{"formula": "orthorhombic SiO2", "sg": "Ibam, No. 72", "case": "vanadium substituting for Si (site 2 of 2), 1 in 12", "xc": "PBEsol+SOC", "total magnetization of the cell [Bohr magnetons]": 1, "largest atomic spin magnetic moment [Bohr magnetons]": 0.896, "maximum absolute local orbital moment [Bohr magnetons]": 0.033}
{"formula": "monoclinic Pb2Ti4O9F2", "sg": "C2/m, No. 12", "case": "neutral missing Ti atom (next to 1 F and 5 O), 34-atom cell", "xc": "DFT-PBEsol", "total magnetization of the cell [Bohr magnetons]": 0.014, "largest atomic spin magnetic moment [Bohr magnetons]": 0.635}
{"formula": "monoclinic RbSbO2", "sg": "C2/c, No. 15", "case": "(001)-oriented surface, 7.0 Å film", "xc": "HSE12s+SOC", "E_vac − E_VBM [eV]": 5.01}
{"formula": "Cs2TlSb", "sg": "P21/m", "case": "(010) surface, 7.1 Å film", "xc": "hybrid DFT (HSE06)", "E_vac − E_VBM [eV]": 2.41}